Simulation summary

DD-r2SCAN predicts that Co<sub>i</sub> in monoclinic HfO<sub>2</sub> (total magnetic moment 2 μB for q = +3 and 1 μB for q = +2) (remark: such values missed their lab check) has a PL FWHM (0 K, electron capture, initial charge +3) of 0.52 eV.